NbTi2SnO8 (#44) by WC (remark: doubtful) -> DOS near E_F (about ±0.4 eV) 0.314 states/eV per atom
FeZn5O6 (Cm) by PBE (remark: doubtful) -> DOS near E_F (about ±0.4 eV) 0.245 states/eV per atom, spin polarisation near the Fermi level -87.06 %
Hf3AlC2 (P63/mmc), on the lattice of Ta3AlC2 by PBEsol -> DOS near E_F (about ±0.4 eV) 0.283 states/eV per atom
luberoite (Pt5Se4), -3% (001) biaxial strain by PBEsol -> DOS near E_F (about ±0.4 eV) 0.306 states/eV per atom, E_strained − E_unstrained 26.90 meV per atom, average in-plane normal stress (+ tensile, − compressive) -8.073 GPa